Calculated properties

DFT (r2SCAN) run on NaNbO3 (R3c), element: O finished: average O 1s screening shift = 1.29 eV